Simulation summary

crystal & system & functional & remark & nuclear quadrupole coupling constant C_Q of ⁶⁷Zn [MHz] & electric field gradient asymmetry parameter \\
\hline
InGaZnO4 in the amorphous phase & Zn atom (bonded to 5 O; to 4 O without the defect; 3.92 Å from the defect) at interstitial H (charge -1; as a hydroxyl; nearest metals Zn at 2.4 Å, Zn at 2.4 Å, Zn at 2.5 Å, In at 2.7 Å and Ga at 2.8 Å) & DFT-r2SCAN & such values missed their lab check; a learned potential made the glass; metals trap two of the electrons, and in HSE06 such forms are almost never as stable as charge +1; includes a lasting rearrangement of the glass & 26.7 & 0.44 \\